Computed values

Formula	Space group	System	Theory	Remark	Result
SiH2N(C(CH3)(NCH3))(CH3)(ad) on the nickel (111) crystal face	-	-	rev-vdW-DF2	-	length of the longest Si-H bond within the adsorbed species 1.69 Å
quartz (silica)	P3221	F–H complex (F_i–H_i), charge +1, spin 1/2, about C1 symmetry, nucleus: Si with 4 O at 1.60 to 1.81 Å and 1 F at 1.63 Å, 1.81 Å from the atom with the most spin	r²SCAN on HSE06 geometries	HSE06, which gave the structure, may spread the hole too far	spin-up minus spin-down electron count in the atom's Voronoi cell -0.009 electrons
gas-phase DEA reaction GeOCl2 + e⁻ → GeOCl + Cl⁻	-	-	CCSD(T)//ωB97X-D3(BJ)	not checked against measurements	thermodynamic threshold energy at 0 K -0.14 eV
gas-phase reaction [Hf(NH2)4]2 → 2 Hf(NH2)4	-	-	CCSD(T)//PBE0-D3(BJ)	not checked against measurements	298 K dissociation enthalpy 175.2 kJ mol⁻¹
W(110) (clean surface)	-	tetrakis(dimethylamido)hafnium adsorbed on a full inhibitor layer of isopropanol (bound by iPrOH → C3H7O* + ½ H2; 4.0 per nm²), less one molecule per cell,, 1.48 nm² cell	optB88-vdW//r²SCAN+rVV10	not checked against measurements	molecular adsorption energy (negative if bound) -0.87 eV
free-standing (101) slab of tetragonal (P42/nmc) ZrO2 with 2 cation layers	-	indexed on a 3.6 × 3.6 × 5.2 Å cell, with 4 H2O taken up on each face per 45 Å² cell	r²SCAN+rVV10	not checked against measurements	E_form from bulk monoclinic P21/c and free molecular H2O at 0 K -172.3 meV per cation; E(parent bulk) − E(monoclinic P21/c bulk) 60.9 meV per cation
an isolated pair of neutral Br and Pd atoms	-	lowest electronic state found, positive if the Pd end is positive	scalar-relativistic r²SCAN	-	dipole moment at R = 0.3 Å -2.27 D; dipole moment at R = 0.35 Å 4.33 D; dipole moment at R = 0.4 Å -1.22 D; dipole moment at R = 0.45 Å 2.67 D; dipole moment at R = 0.5 Å -2.14 D; dipole moment at R = 0.6 Å -0.77 D
Co2 cluster on H-terminated Si(111) (one H per top Si atom)	-	lowest form found, including any reaction with the surface	rev-vdW-DF2	the same calculation in r2SCAN+rVV10 missed its lab check; an atom lies within the surface; includes the cost of raising sunken adatoms to the surface; it reacts with the surface, and a lower structure may well be missing	Eb/n relative to isolated adatoms (positive = attractive) 0.03 eV
amorphous oxide with a metal composition of In:Ga:Zn = 5:1:3	-	In atom (bonded to 5 O at 2.06 to 2.31 Å), defect-free, quenched sample 3	HSE06 on r²SCAN geometries	such values missed their lab check, which had only other elements; a learned potential made the glass	C_Q(¹¹⁵In) 343 MHz
gaseous GeH2(iPr)	-	name: dihydrido(isopropyl)germanium	binary-encounter-Bethe (BEB) theory on Hartree-Fock orbitals with an ωB97M-V threshold	not checked against measurements	total electron impact ionisation cross-section at 8 eV 0.0255 Å²; total electron impact ionisation cross-section at 10 eV 0.400 Å²; total electron impact ionisation cross-section at 12 eV 0.868 Å²; total electron impact ionisation cross-section at 15 eV 2.17 Å²; total electron impact ionisation cross-section at 20 eV 5.03 Å²; total electron impact ionisation cross-section at 30 eV 9.10 Å²
surface reaction Al(CH3)2ClF* + TiF3* ⟶ Ti(CH3)F3* + Al(CH3)ClF* on the Al-terminated Al3Ti(110) slab	-	-	harmonic transition-state theory on RPBE//rev-vdW-DF2	a lower minimum lies just before the saddle	log10 of the forward rate constant in s⁻¹ at 200 °C, per site at unit coverages -2.3; log10 of the forward rate constant in s⁻¹ at 300 °C, per site at unit coverages 0.3; log10 of the forward rate constant in s⁻¹ at 400 °C, per site at unit coverages 2.1
freestanding (111)-oriented HfO2 thin film 5 cation layers thick, cut from the ferroelectric orthorhombic Pca2_1 phase	-	polar axis c, with 1 × (O replaced by 2 F) on each face per 45 Å² cell	r²SCAN+rVV10	not checked against measurements	mean bond length of F bound to 1 cation (at the polarization's positive face) 1.94 Å; mean Bader charge of F bound to 1 cation (at the polarization's positive face) -0.72 e; mean bond distance from F to its 2 nearest-neighbor cations at the surface the polarization points toward 2.15 Å; average q_Bader of F bound to 2 cations (P+ face) -0.77 e; mean bond distance from O to its 3 nearest-neighbor cations at the surface the polarization points toward 2.14 Å; average q_Bader of O bound to 3 cations (P+ face) -1.32 e
4H-SiC	P63mc	B on C's site next to a vacancy of Si, 4H polytype, charge -3, on the Si site with 4 C at 1.88 to 1.89 Å and the C site with 4 Si at 1.88 to 1.90 Å, atom: C with 3 Si at 1.78 to 1.80 Å, 2.0 Å from the defect	HSE06 ΔSCF on r²SCAN geometries	such values missed their lab check	C 1s core-level shift relative to the same site in the perfect crystal -2.91 eV; C 1s core-level shift with respect to the site-averaged pristine bulk value -2.94 eV
chlorine as an impurity at the asymmetrical 70° (10 -6 -4 1)//(8 -6 -2 -9) boundary in h.c.p. ruthenium	-	lowest arrangement found, 3.97 solute atoms per nm²	r²SCAN	the solute changed the boundary's structure	minimum Cl-Ru internuclear distance 2.28 Å; avg. Bader charge (Cl solutes) -0.50 e; mean Voronoi cell volume of solute Cl 18.4 Å3
sulfur atom replacing selenium in a free-standing GaSe monolayer	-	-	HSE06	not checked against measurements	formation energy when neutral (from α-S and solid Se) -0.10 eV
gas-phase reaction SiCl3(hmds) → SiCl3 + hmds	-	hmds: bis(trimethylsilyl)amido	PBE0-D3(BJ)	-	d(Si-N) to the leaving ligand in the reactant 1.688 Å; total Wiberg-Mayer bond index to the leaving ligand 0.92; relaxed force constant of the cleaved bond, before cleavage 451 N/m; QTAIM charge of the leaving ligand in the reactant -0.73 e; electronic dissociation energy with fragments kept at their geometries in the reactant 491 kJ mol⁻¹
Mo((CH3)3CN)2(N(CH3)2)2 adsorbed on Si-terminated tetragonal MoSi2(112) precovered with 15.7 Si per nm²	-	1.65 nm² cell	r²SCAN+rVV10//rev-vdW-DF2	the same calculation in rev-vdW-DF2 missed its lab check on clean surfaces; the surface itself rearranges; the layer rearranges into a lower form than its reference; the search may have missed a lower arrangement of the layer; the layer is metastable; it binds differently on the clean surface	weakening of adsorption relative to the clean surface (positive if weaker) 0.12 eV
zinc-blende SiGe	F-43m	Cu interstitial, an ordered alloy, charge 0, spin 1/2, about Td symmetry, nucleus: Si with 4 Ge at 2.40 Å, 4.61 Å from the atom with the most spin, mean of 12 alike	HSE06	probably depends on the cell's size; the isotropic part lacks core polarization	Si-29 contact hyperfine constant -2.93 MHz; axial component b of the ²⁹Si hyperfine tensor (A∥ = a + 2b) -1.06 MHz
bare TiN(100)	-	N atom (bonded to H, C and N) of intact adsorbed benzotriazole, coverage 0.86 per nm²	RPBE ΔSCF on r²SCAN+rVV10 geometries	not checked against measurements	core-level N 1s binding-energy shift (relative to N bonded to H, C and N in gaseous benzotriazole, after adding the adsorbate-free surface's work function) -3.02 eV
monoclinic gallium oxide	-	C–N complex (C_O–N_O), charge 0, spin 1/2, on the O site with 3 Ga at a mean 1.87 Å and the O site with 3 Ga at a mean 1.87 Å, about Cs symmetry, nucleus: Ga with 3 O at 1.83 to 1.86 Å and 1 C at 2.05 Å, 2.05 Å from the atom with the most spin, mean of 2 alike	HSE06	this charge is never the stable one; the isotropic part lacks core polarization	smallest-magnitude principal value of the ⁶⁹Ga hyperfine tensor 374 MHz; ⁶⁹Ga A-tensor eigenvalue of intermediate magnitude 375 MHz; gallium-69 hyperfine parameter along the principal axis of strongest coupling 479 MHz
an isolated pair of neutral C and Cd atoms	-	lowest electronic state found, relative to the separate atoms	scalar-relativistic Hartree-Fock	not checked against measurements	energy relative to the separated atoms at R = 1.6 Å 3.471 eV; energy relative to the separated atoms at R = 1.8 Å 0.758 eV; energy relative to the separated atoms at R = 2 Å -0.289 eV
polar orthorhombic (Pca21) Hf0.5Zr0.5O2	-	stress-free, one quasi-random Hf16Zr16O64 cell, lowest unconstrained path found for polarization reversal in 32 formula units	r²SCAN+rVV10	-	volume per cation at the transition state 33.22 Å3; calculated band gap Eg (at the transition state) 4.61 eV
NH2- and NH-covered beta-phase Si3N4(0001) (6.0 and 6.0 per nm², respectively)	-	Cl atom (bonded to Si; one of 2 alike) of intact adsorbed SiCl2, coverage 0.67 per nm²	r²SCAN ΔSCF on r²SCAN+rVV10 geometries	not checked against measurements; at best metastable, as a reacted form is lower	ΔBE(Cl 2p3/2) vs. Cl bonded to Si in SiCl2(g) -3.47 eV; Cl 2p3/2 CLS in the initial-state approximation, relative to Cl bonded to Si in isolated SiCl2 molecules -2.36 eV; final-state effect on the Cl 2p3/2 core-electron binding energy shift from Cl bonded to Si in gaseous SiCl2 -1.11 eV
amorphous Si2N2O	-	one triplet O2 molecule, at one cell's bottleneck, centred 1.54 Å from the nearest atom of the undisturbed glass, closest contact O to N 2.22 Å	r²SCAN+rVV10	not checked against measurements; a learned potential made the glass; the search can miss sites where the gas takes an electron or reacts; for the intact gas, which may also react with the glass; the gas reacts beyond the saddle	percolation barrier for permeation through the glass, measured from the free gas 3.38 eV; ETS − E_min for diffusion (TS: highest point of the easiest path through the glass, min: lowest-energy site) 3.08 eV; ZPE-corrected minus uncorrected permeation barrier 0.06 eV